Simulation summary

crystal, symmetry, system, theory, calculated band gap [eV]
V2Sn, I4/mmm, at 6 GPa, PBEsol, 0.00